Computed values

second transition state in the aqueous oxidation of the Si-Si bond of Si(SiH3)(SnH3)(OH)-SiH3 (a cluster model of SiGeSn) by H2O2, 3 further explicit waters, etchant at 1 mol/L, multistep oxidation; at this point: Si-O forms, Si-Si breaks, O-O breaks and 2 H transfers / ωB97M-V/SMD//B3LYP-D4 / Si-Si Wiberg bond order (bond to the leaving group): 0.73 / intrinsic atomic orbital charge on the central Si: 0.75 e / intrinsic atomic orbital charge on the leaving Si: 0.33 e